Ru(10-15) with adsorbed RuO4 | rev-vdW-DF2 | shortest bond from adsorbate Ru to surface Ru 2.58 Å | shortest bond from adsorbate O to surface Ru 1.85 Å | longest Ru-O bond length within the adsorbate 2.09 Å